When a surface Ru atom (bonded to 9 Ru, and to O and C of the adsorbate; level with the adsorbate-free surface's top heavy atom; one of 2 alike) beside intact adsorbed Co(CO)3(NO) on bare Ru(0001) surface (surface coverage 0.99 nm⁻²) is calculated with r2SCAN+rVV10 (remark: partly dissociated, with a bond stretched by over 18%), the shortest bond length Ru-Ru is 2.57 Å, the longest bond length Ru-Ru is 2.74 Å, the bond length Ru-O (to the adsorbate) is 2.30 Å and the bond length Ru-C (to the adsorbate) is 2.43 Å.